Computed values

Crystal, System, Method, Remark, Adsorption energy before reaction (negative if bound) [eV], Reaction energy from the separated reactants to the separated products [eV], "Energy of reaction from the isolated reactants to the adsorbed products, without desorption [eV]", Product desorption energy [eV]
amorphous AlOF, "ligand transfer F* + Zn(CH3)2 → CH3* + ZnF(CH3), which hands CH3 to a top Al atom (originally bonded to 4 F and 2 O), 1.39 nm² cell", RPBE//r2SCAN+rVV10, not checked against measurements; one site of one small amorphous model; the starting site has a lower form, 0.53, 1.39, 0.95, 0.43